We ran hybrid DFT (HSE06) on a neutral aluminum antisite on the gallium site (next to 4 As) in Ga₂Al₃As₃Sb₂ in Imm2 (30-atom supercell) and found that its calculated largest Eg near the Fermi energy is 1.475 eV and its calculated HOMO-LUMO gap is 1.475 eV. When cadmium on the gallium site in NiGaF₆ in R3̄ (1-in-4 replacement) is calculated with vdW-DF2, the N(E) within ~0.4 eV of EF is 0.212 states/eV per atom, the near-EF spin polarization is 89.67 %, the total magnetic moment per cell is 3 Bohr magnetons and the maximum local spin moment is 0.773 Bohr magnetons. When the (10-10) surface of Hf2TlC in P63/mmc (14.3 Å film) is calculated with vdW-DF2, the N(E) within ~0.2 eV of EF is 0.503 states/eV per atom. When antimony on the selenium site (site 1 of 4) in Zn₃In₂Se₆ in R3 (1-in-18 replacement) is calculated with DFT (r2SCAN), the cell parameter a is 7.010 angstrom, the c is 20.21 angstrom, the ⟨d⟩ from the doped site to its 4 NNs is 2.648 angstrom and the relative change in volume per atom is 1.202 %. We ran LDA+SOC on Sc₃As₂(010) surface in Pnma (t_film = 7.7 Å) and found that its N(E) within ~0.2 eV of EF is 0.992 states/eV per atom. We ran r²SCAN+D3(BJ)-ATM on zinc on the gallium site in β-AgGaO₂ (1-in-8 replacement) and found that its total magnetic moment per cell is 1 Bohr magnetons and its maximum local spin moment is 0.140 Bohr magnetons. When Rb₂PdBr₄Cl₂(101) surface in I4/mmm (t_film = 11.8 Å) is calculated with TASK, the electron affinity is 5.21 eV. We ran DFT (PBEsol) on I substituting for S (next to 4 Cd) in Cd3ZnS2Te2 in Pm (1 in 8) and found that its substitution energy is 1.14 eV. When the (110) surface of Ga2GeBi in I-42d (10.6 Å film) is calculated with hybrid DFT (HSE06), the calculated energy band gap is 0.00 eV. When Zr₃Fe₂Rh(101) surface in P4/mmm (t_film = 12.0 Å) is calculated with r²SCAN+rVV10, the N(E) within ~0.2 eV of EF is 0.689 states/eV per atom, the near-EF spin polarization is 7.67 % and the maximum local spin moment is 2.886 Bohr magnetons. When the (100) surface of CaScPt2Al in I-4m2 (10.4 Å film) is calculated with r²SCAN+SOC, the electron work function is 3.46 eV. We ran mTASK on BeCd4SeS4 in P1 and found that its directionally averaged hole effective mass (harmonic mean) is 0.473 m0. When Ti₃Ni₂Si₄(001) surface in C2/m (t_film = 13.6 Å) is calculated with MACE-MPA-0 (machine-learned potential), the γ_surf is 1.86 J m-2. When Ag₂ClBr(010) surface in Fmm2 (t_film = 11.8 Å) is calculated with PBEsol+D3(BJ), the electron affinity is 4.39 eV. When magnesium on the zinc site in Sr₂Ag₃Zn in Fmmm (1-in-6 replacement) is calculated with r²SCAN+SOC, the N(E) within ~0.4 eV of EF is 0.498 states/eV per atom. We ran DFT (PBEsol) on Co₂Rh₃NiAl₆ in Immm and found that its enthalpy of mixing ΔH_mix from the Immm end members Rh₅NiAl₆ and Co₅NiAl₆ is 21.57 meV/atom. We ran WC on RhPt₈Pd₂(100) surface in C2/m (t_film = 6.8 Å) and found that its electron work function is 5.07 eV. When BiSbSe2Te in R3m is calculated with DFT (LDA), the calculated energy band gap is 0.45 eV. Measurements on BiSbSe2Te (phase not stated) find a band gap of 0.3 eV (single crystal, approximate, bulk gap of topological insulator). We ran DFT (r2SCAN) on the (100) surface of Fe4Pt4Ni in I4/mmm (8.1 Å film) and found that its magnetic moment per atom is 1.67 μB per atom. When TaNb₂Cd₂ in I4/mmm is calculated with DFT (r2SCAN), the N(E) within ~0.4 eV of EF is 0.605 states/eV per atom and the enthalpy of mixing ΔH_mix from the I4/mmm end members Ta₃Cd₂ and Nb₃Cd₂ is -4.106 meV/atom. We ran PBEsol+D3(BJ) on Zn₄SSe₂Te in Amm2 and found that its average electron effective mass is 0.10 m0. We ran MGGAC on InAl₂P₂As(101̄0) surface in P6₃mc (t_film = 3.5 Å) and found that its ionisation energy is 5.55 eV. When a (101) slab of LaPd₄In₂ (thickness t ≈ 9 Å (ordered-cell indices), Cd substitution at the outermost In sites) is calculated with N12, the electron work function is 4.04 eV. We ran hybrid DFT (HSE06) on selenium on the oxygen site in La₃O₄At in P4/mmm (1-in-16 replacement) and found that its calculated largest Eg near the Fermi energy is 2.743 eV and its calculated HOMO-LUMO gap is 2.743 eV.